Computed values

Crystal & Symmetry & System & Method & Remark & Result \\
\hline
monoclinic C2N2O6S2 & C2/c, no. 15 & pressure: 6 GPa & SevenNet-0+D3(BJ) (machine-learned potential) & without LO-TO splitting & highest zone-center phonon 1595 cm-1 \\
tetragonal AlTa4Ge & I422, no. 97 & - & vdW-DF3-opt2 & - & density of states within about 0.2 eV of the Fermi level 0.614 states/eV per atom \\
monoclinic ordered CdAlSi0.5Ge0.5O4F & C2, no. 5 & - & DSH & - & theoretical band gap 6.25 eV \\
triclinic C6H10BrNPbS2 & P-1, no. 2 & - & PET-OMAD-S+D3(BJ) (machine-learned potential) & - & volume 10.9 Å³/atom \\
triclinic Mg2V2O7 (magnesium pyrovanadate) & P-1, no. 2 & - & M06-SX & - & theoretical smallest direct gap 5.270 eV \\
trigonal SnTa2S2Se4 & P3m1, no. 156 & - & MS0 & doubtful: it includes the strain energy of another functional's geometry & formation energy -0.54 eV/atom \\
Cs2NiBrCl5 & I4mm & - & DFT (PBEsol) & - & elastic constant C33 16.28 GPa; elastic constant C44 7.25 GPa; Poisson's ratio (Hill average) 0.271; longitudinal speed of sound in a polycrystal 2.344 km/s; transverse speed of sound in a polycrystal 1.313 km/s; elastic Debye temperature 141.7 K \\
orthorhombic ordered In0.75Al0.25As0.5Sb0.5 & Pmm2, no. 25 & - & DFT (PBEsol) & - & formation energy -0.14 eV/atom \\